Q: What does HSE06@PBE give for a (100)-oriented surface of hafnium germanate (HfGeO4) (Cmmm, #65) (film 13.0 angstroms in thickness)?
A: The calculated smallest direct gap is 2.843 eV.

Task: estimate the WC result for the (100) surface of orthorhombic NiGe (Pnma) (7.9 Å film).
Answer: work function 4.55 eV

Task: estimate the GGA-PBE result for S substituting for Sb in Ga2PSb (P3m1) (1 in 9) (remark: doubtful).
Answer: density of states within about 0.4 eV of the Fermi level 0.128 states/eV per atom

Task: estimate the HSE06@PBE result for a sheet of In3GaSe3S (Pm) (2 layers).
Answer: electron affinity 4.28 eV

Q: What does PET-OMAD-S (machine-learned potential) give for a neutral tantalum antisite on the ruthenium site in TaRu3 (Pm-3m, #221) (32-atom supercell, Ru-rich conditions)?
A: The formation energy is 0.96 eV.

Task: estimate the GGA-PBE result for MoFeP (Pnma, #62) (remark: doubtful: it includes the strain energy of another functional's geometry).
Answer: formation energy -0.61 eV/atom

Task: estimate the DFT-LDA result for germanium replacing bismuth (site 2 of 2) in PbBi2SnO6 (R3, #146) (1 of 8 replaced).
Answer: calculated widest gap near the Fermi level 2.109 eV and calculated gap between filled and empty levels 0.000 eV

Q: What does SevenNet-l3i5 (machine-learned potential) give for the AgCuIn6(110) surface (C2/m, #12) (film 11.7 angstroms in thickness)?
A: The surface energy is 0.27 J/m2.

Task: estimate the GGA-PBEsol result for the L10 NiFe(110) surface (film 8.7 angstroms in thickness).
Answer: magnetic moment 1.68 μB/atom

Task: estimate the r²SCAN result for Mo2CoS4 (C2/m, #12) (remark: doubtful: it includes the strain energy of another functional's geometry).
Answer: formation energy -0.74 eV/atom

Task: estimate the WC result for the (110) surface of B2 NiMn (Pm-3m) (12.2 Å film).
Answer: calculated band gap 0.00 eV
In experiments on bulk NiMn (L1_0, P4/mmm), the band gap is 0 eV (a metal, no gap).

Task: estimate the AM05 result for the corundum-type titanium(III) oxide(0001) surface (film 7.0 angstroms in thickness).
Answer: calculated band gap 0.00 eV
Measurements on bulk Ti2O3 (corundum, R-3c) find a band gap of 0.1 eV (approximate, low-temperature insulating phase).